Formula & Space group & Case & Method & Remark & Result \\
\hline
HfZr2GeC4 & P3m1 & - & r2SCAN meta-GGA & - & hole mass (harmonic mean over directions) 1.140 m_e \\
ordered Cd₀.₄Hg₀.₆S₀.₂Se₀.₂Te₀.₆ & Cm & - & SevenNet-0 (machine-learned potential) & - & formation energy -0.3 eV per atom \\
IO$_2$F & #9 & (010)-plane biaxial strain: +2% & r2SCAN+D3(BJ) & doubtful: it relaxed to a cell whose proportions differ from the given one's by over 8% & energy relative to the unstrained cell 1.486 meV/atom; mean in-plane stress, positive in tension 0.725 GPa \\
clinosafflorite (CoAs$_2$) & - & - & r2SCAN meta-GGA & - & bulk modulus 143 GPa \\
CaZnAsF & #129 & - & PET-OMAD-S (machine-learned potential) & - & elastic constant C44 30.21 GPa; Poisson's ratio (Hill average) 0.276; longitudinal speed of sound in a polycrystal 4.682 km/s; transverse speed of sound in a polycrystal 2.606 km/s; elastic Debye temperature 336.6 K \\
Tl$_2$AlH$_5$ & #123 & - & DFT-LDA & without LO-TO splitting & highest zone-center phonon frequency 1446 cm⁻¹ \\
NbWGeC3 & P3m1 & - & HSE06 hybrid DFT & without LO-TO splitting & highest zone-center phonon frequency 699 cm⁻¹ \\
Hf$_3$PtCu$_2$ & #123 & - & GGA-PBEsol & - & formation energy -0.4 eV per atom \\